Simulation summary

Within MACE-MPA-0 (machine-learned potential), orthorhombic AgCu3Al4 (Cmmm) is found to have a lowest ω_opt(Γ) (< 0 if imaginary) of 41.34 1/cm.
Sc3Sb2S (Immm) was studied in DFT-PBEsol, where its lowest ω_opt(Γ) (< 0 if imaginary) equals 59.87 1/cm.
Within DFT-r2SCAN, rhombohedral LiCa2AgBr6 (R3) (+4.5% uniaxial strain parallel to [1-100]) is found to have a lowest ω_opt(Γ) (< 0 if imaginary) of 39.89 1/cm.
Within DFT-PBEsol, orthorhombic HfSn2 (Cmcm) ((001) biaxial strain, ε = -2.25%) is found to have a lowest ω_opt(Γ) (< 0 if imaginary) of 58.35 1/cm.
CdHgS2 (I-42d) (+1% biaxial strain in the (100) plane) was studied in DFT-r2SCAN, where its lowest ω_opt(Γ) (< 0 if imaginary) equals 28.41 1/cm.
Within DFT-PBEsol, ZnZrO3 (R-3) is found to have a lowest ω_opt(Γ) (< 0 if imaginary) of 124.0 1/cm, a mean κ_lat (T = 300 K) of 4.221 W m⁻¹ K⁻¹, a 300 K lattice thermal conductivity (LTC) transverse to the c axis of 4.415 W m⁻¹ K⁻¹, a c-axis lattice thermal conductivity at room temperature of 3.833 W m⁻¹ K⁻¹ and a mean κ_lat of the monoisotopic crystal at room temperature of 4.244 W m⁻¹ K⁻¹.
MgAcGeBr (R-3m) was studied in HSE06+D3(BJ), where its lowest ω_opt(Γ) (< 0 if imaginary) equals 37.96 1/cm.
monoclinic Cd3Zn2Se3STe (Cm) (-1% uniaxial strain parallel to [010]) was studied in DFT-PBEsol, where its lowest ω_opt(Γ) (< 0 if imaginary) equals 30.39 1/cm.